DFT results

| Crystal | Symmetry | Theory | Bulk modulus [GPa] |
|---|---|---|---|
| ordered In₀.₈Ga₀.₂As | I-4 | PBEsol | 58 |
| SrLaCu₂As₂ | P-3m1 | PBEsol | 78 |
| InCuGa2O4 | P-6m2 | PBEsol | 151 |
| CaZnGe | P-62m | SevenNet-l3i5 (machine-learned potential) | 51 |